Computed values

Crystal  Space group  System  Theory  Remark  Result
gas-phase reaction AsF3 + H2O → AsF2(OH) + HF  -  -  ωB97M(2)//PBE0-D3(BJ)  not checked against measurements  ΔrH(298 K) 17.0 kJ mol⁻¹
reaction TiCpCl* → Ti(Cp)* + Cl* on Al-terminated Al3Ti(110)  -  -  rev-vdW-DF2  this method missed its lab check  activation barrier relative to the adsorbed reactant 0.38 eV
RuSi (ruthenium monosilicide)  Pm-3m  chlorine hopping between interstitial positions, Cl2 pressure of 1 bar, dilute limit assumed, compound phases excluded  r2SCAN+rVV10 + harmonic transition-state theory on rescaled r2SCAN geometries and vibrations  not checked against measurements; the small cell strains the interstitial, raising its energy; the small cell strains the saddle, raising its energy  log10 permeability in atoms/(m·s) at 100 °C -112.3; log10 permeability in atoms/(m·s) at 400 °C -54.4; log10 permeability in atoms/(m·s) at 800 °C -27.4
gaseous C5Me5  -  name: pentamethylcyclopentadienyl radical  PBE0-D3(BJ)//ωB97X-D3(BJ)  -  adiabatic IP 6.70 eV